DFT results

Task: estimate the rVV10 result for MoTe4V [P-6m2, No. 187] (uniaxial ε_[1-100] = -4.5%, ε_⊥ = 0).
Answer: magnetic moment 0.16 Bohr magnetons per atom

Task: estimate the rVV10 result for tetradymite (Bi2Te2S) [R-3m] (+3.38% shear strain between [1-100] and [0001]).
Answer: softest optical mode frequency at q = 0 (negative if unstable) 33.52 cm⁻¹

Q: What does r2SCAN+rVV10 give for Pb2ZnO2Cl2 [C2/m]?
A: The electron band mass is 0.45 mₑ.

Q: What does DFT (PBEsol) give for Al5As3In2N4 [Cm, No. 8]?
A: The polycrystalline transverse sound velocity is 3.186 km/s and the elastic Debye temperature θ_D is 421.1 K.

Q: What does SevenNet-l3i5+D3(BJ) (machine-learned potential) give for AgAlGa4S8 [P-42m, No. 111]?
A: The elastic constant C44 is 22.55 GPa, the polycrystalline Poisson's ratio ν (Hill average) is 0.283, the v_L (polycrystal) is 4.319 km/s, the polycrystalline transverse sound velocity is 2.374 km/s and the elastic Debye temperature θ_D is 285.5 K.

Task: estimate the DFT (r2SCAN) result for alpha-PbO2-type germanium dioxide (+0.75% isotropic strain within the (001) plane).
Answer: unit-cell parameter a 4.343 Å, lattice parameter b 5.366 Å, c 4.746 Å, D_calc 6.284 g/cm^3, average nearest-neighbor distance ⟨d_NN⟩ 1.873 Å and shortest O–neighbor distance in the first coordination shell 1.873 Å
As measured, unstrained GeO2 (tetragonal, P42/mnm) has a density of 6.239 g/cm³ (298 K).

Task: estimate the MACE-MPA-0 (machine-learned potential) result for B2FeInO6 [R-3, No. 148] (uniaxial ε_[11-20] = +2%, ε_⊥ = 0) (remark: not the ground state).
Answer: energy relative to the unstrained structure 3.847 meV per atom and uniaxial stress (+ tensile, − compressive) 6.008 GPa

Q: What does DFT (r2SCAN) give for RuY3Zn2 [P4/mmm, No. 123]?
A: The softest optical mode frequency at q = 0 (negative if unstable) is 72.78 cm⁻¹.